{"compound": "zinc blende InAs", "space_group": "F-43m, cubic", "system": "boron-on-indium substitution, neutral defects, 1 × 10²⁰ cm⁻³, 300 K, RTA", "method": "r2SCAN + T-matrix and Boltzmann transport", "remark": "this method missed its lab check; the host's gap nearly or wholly closes in this functional", "phonon frequency at 50% cumulative lattice thermal conductivity [THz]": 0.96, "phonon mean free path ℓ at which the normalised accumulated κ is 50% [nm]": 400}
{"compound": "one Au atom on free-standing pristine monolayer 1H-NbS2", "system": "where it lands, in a periodic sheet of 48 atoms", "method": "rev-vdW-DF2", "vacuum level on the atom's side minus Fermi level [eV]": 5.84}